1. TiB (Pnma), +1% (001) biaxial strain: LDA density of states within about 0.2 eV of the Fermi level 0.506 states/eV per atom, energy relative to the unstrained cell 2.883 meV/atom, mean in-plane stress, positive in tension 5.511 GPa